We ran r2SCAN+U+rVV10 on CuFeRh2O5 [P63/mmc] and found that its bulk modulus is 207 GPa.